Calculated properties

ωB97M-V//r2SCAN+rVV10 predicts that the reaction Mo(cht)(CO)2* + H2 → MoH(cht)(CO)2* + H* (with that H on an atom that held the fragment, with further changes of bonds) on a-HfO2:OH (6.7 per nm²) with Mo(cht)(CO)2* from the Mo(cht)(CO)3 → Mo(cht)(CO)2* + CO step (lateral cell area: 1.19 nm²) (remark: not checked against measurements; one patch of a glass that a learned potential made; other bonds change too; the precursor's own reaction is doubtful; the reference surface relaxed to a lower form; the surface rearranged as it relaxed) has an energy change of reaction from isolated reactants to adsorbed products of 0.57 eV.